First-principles data

We ran MACE-MPA-0 (machine-learned potential) on ZrSe2 (zirconium(IV) selenide) (Fm-3m) (remark: doubtful: it includes the strain energy of another functional's geometry) and found that its E − E(P42/nmc) is 9.04 meV atom⁻¹.

When ZrS2 (zirconium disulphide) (Pca2_1) is calculated with PET-MAD-S 1.6 (machine-learned potential), the E − E(P42/nmc) is -129.8 meV atom⁻¹.

When anatase-type zirconium(IV) oxide is calculated with RPBE (remark: doubtful: it includes the strain energy of another functional's geometry), the E − E(P42/nmc) is -81.00 meV atom⁻¹.